## Ti3MoRu2 in P4/mmm
HISS results
density of states within about 0.4 eV of the Fermi level: 0.534 states/eV per atom

## tetragonal Rb₂VCl₄Br₂ in I4/mmm
r²SCAN results
volume: 29 Å³ per atom

## NbRuFePt in Pmmm, neutral Ru-on-Nb antisite, 32-atom cell
r2SCAN+rVV10 results
density of states within about 0.4 eV of the Fermi level: 0.662 states/eV per atom
spin polarisation near the Fermi level: -24.35 %
net spin moment of the cell: 22.94 μB
largest spin moment on one atom: 3.017 μB

## gamma-salt of tartar, V(O)⁰ (site 3 of 3), 24-atom host supercell, chemical potentials taken from the elemental phases
PBEsol+D3 results
remark: doubtful: it includes the strain energy of another functional's geometry
formation energy: 5.2 eV

## AgSbH4F2 in I4/mmm
r²SCAN results
formation energy: -0.5 eV per atom

## SrAg8Ga4 in C2/m, neutral Ag vacancy (14-fold site), 26-atom cell, from the pure elements
r2SCAN+SOC results
remark: doubtful: it includes the strain energy of another functional's geometry
formation energy: 0.5 eV

## hexagonal LaIrAl in P-62m
r2SCAN-L results
density of states within about 0.4 eV of the Fermi level: 0.695 states/eV per atom

## rhombohedral Hf₂PtNiSi₂ in R3m
r²SCAN results
volume: 17 Å³ per atom

## YNi₂Ga, (11-20) film, roughly 12 angstroms thick, using the ordered phase's crystallographic axes, outermost gallium atoms replaced by indium
MVS results
density of states within about 0.2 eV of the Fermi level: 0.714 states/eV per atom

## monoclinic Bi₂In₂Te₅S in Pm
r2SCAN+D3(BJ) results
formation energy: -0.4 eV per atom

## trigonal Ba₃RuFe₂O₉ in P-3m1
r2SCAN+rVV10 results
density of states within about 0.4 eV of the Fermi level: 0.195 states/eV per atom
spin polarisation near the Fermi level: 36.79 %
largest spin moment on one atom: 3.655 μB

## monoclinic Sn₂GeSi in Pm
r2SCAN+D3(BJ) results
density of states within about 0.4 eV of the Fermi level: 0.061 states/eV per atom

## trigonal BaSrPt in P3m1
r²SCAN results
lattice constant a: 4.481 Å
lattice constant c: 7.333 Å
density: 5.470 g/cm³
mean distance to the nearest neighbour: 3.057 Å
shortest distance between two atoms: 3.038 Å

## NaBaAgSnSe4 in I-4, (100) surface, 14.8 Å film
GGA-PBEsol results
surface energy: 0.3 J/m²

## (001)-oriented cubic TaGe surface in P2₁3, t_film = 7.6 Å
r2SCAN+SOC results
work function: 4.2 eV

## (001)-oriented monoclinic FePt₃Ga surface in C2/c, t_film = 6.6 Å
GGA-PBEsol results
net magnetic moment: 0.7 μB per atom